r2SCAN gives an O atom (neighbours Ga at 1.80 Å (which has 4 O), Zn at 1.94 Å (4 O), Zn at 1.99 Å (5 O); 3.3 Å from the defect) at an O vacancy (charge 0; the missing O was bonded to 2 In, 1 Ga and 1 Zn; nearest metals Ga at 1.5 Å, Zn at 1.8 Å, In at 2.0 Å, In at 2.5 Å and Zn at 3.3 Å) in InGaZnO₄ quenched into the amorphous state at 3 K ps⁻¹ (remark: not checked against measurements; a learned potential made the glass; with the core hole its sign may differ) an initial-state O 1s binding-energy shift (relative to its element's mean in the defect-free film) of -0.33 eV and an initial-state O 1s binding-energy shift (relative to the same atom without the defect) of -0.31 eV.
r²SCAN ΔSCF on r²SCAN+rVV10 geometries predicts that a surface O atom (bonded to Si, and to Mg of the adsorbate; accepting an H bond from O; 0.2 Å below the adsorbate-free surface's top heavy atom) beside the adsorbed product of the step O-H* + O-Mg(C5H5)* → (O)2Mg* + CpH (earlier: MgCp2 binds at O-H and loses Cp as CpH) on a-SiO₂ functionalized with OH at 4.1 groups/nm² (0.69 nm⁻² coverage) (remark: its lab check passed, but had no case like this; one small patch, and a learned potential made the glass; the surface is metastable, as it has a lower form; the product may have lower forms) has a core-level O 1s binding energy (from the vacuum level of the adsorbate-free surface, calibrated to one measured line) of 536.62 eV, a core-level O 1s binding-energy shift (relative to the substrate's own line) of -1.59 eV, an initial-state part of the O 1s shift (relative to the substrate's own line) of -1.41 eV and a final-state (screening) part of the O 1s shift (relative to the substrate's own line) of -0.18 eV.